[r²SCAN] Ag1 Al1 Mg1 Sc1 [F-43m]: ε2 at 0.5 eV excluding the intraband (Drude) term = 12, ε2 at 0.75 eV excluding the intraband (Drude) term = 15, ε2 at 1 eV excluding the intraband (Drude) term = 35, ε2 at 1.25 eV excluding the intraband (Drude) term = 32, ε2 at 1.5 eV excluding the intraband (Drude) term = 18, ε2 at 2 eV excluding the intraband (Drude) term = 13
[r²SCAN] Bi2 C1 N1 Sc4 [P-3m1]: Fermi-level DOS projected onto Sc 3d orbitals (per eV per Sc atom) = 0.68, Fermi-level DOS projected onto C 2p orbitals (per eV per C atom) = 0.027, Fermi-level DOS projected onto Bi 6s orbitals (per eV per Bi atom) = 0.018, Fermi-level DOS projected onto Bi 6p orbitals (per eV per Bi atom) = 0.34, Fermi-level DOS projected onto N 2p orbitals (per eV per N atom) = 0.056